According to DD-PBE0 on HSE06 geometries, W on Hf's site next to a vacancy of O in HfZrO4 in Pc (polar orthorhombic phase, Hf and Zr in alternate (001) planes, charge 0, spin 1, on the O site with 2 Hf and 2 Zr at a mean 2.19 Å, about C1 symmetry, nucleus: Hf with 6 O at 2.01 to 2.22 Å, 3.52 Å from the atom with the most spin) (remark: hardly checked against measurements for such a metal; the isotropic part lacks core polarization) has an isotropic component of the ¹⁷⁷Hf hyperfine tensor of -7.93 MHz and a ¹⁷⁷Hf anisotropic hyperfine parameter b (A∥ = a + 2b) of -0.59 MHz.

According to r²SCAN, substitutional aluminum on the silicon site in the vicinity of the polar-face 4H-SiC/SiO2 interface (interface 1: SiO2 on the (0001) Si-polar face of 4H-SiC, site 3.2 Å into the 4H-SiC, 4 C neighbours) (remark: one site in one model; shallow levels aren't counted) has an energetically favored charge state across the whole 4H-SiC bandgap of -1 e.

At the PBEsol ΔSCF on HSE06 geometries level, an added Al atom (bonded to 5 O at 1.77 to 2.06 Å; 2.1 Å into the amorphous HfO2 from the interface) at an O vacancy with 2 Al in place of 2 Hf beside it (charge 0; 1.1 Å into the amorphous HfO2 from the interface) in a stack of a-HfO2/a-In3GaZn2O8 stack (remark: atoms' shifts narrowly missed their lab check; one small model of the interface; includes a wider rearrangement of the stack; atoms move off their sites) shows a core-level Al 2p binding energy (on a scale that puts the mean O 1s line of the amorphous HfO2 at 531 eV, calibrated to one measured line of each element) of 74.35 eV.

According to DD-PBE0 on HSE06 geometries, Ti on Ge's site in alpha-quartz GeO2 in P3121 (charge +1, spin 1/2, about C1 symmetry) (remark: a lower, rearranged state exists) has a summed spin population Σρ(Ge) of -0.01 electrons, a summed spin population Σρ(O) of 1.05 electrons and a summed spin population Σρ(Ti) of -0.04 electrons.